formula	space group	functional	magnetization M [μB/atom]
Ti2Mn2CoIrGe2	P-4m2	DFT-r2SCAN	0.00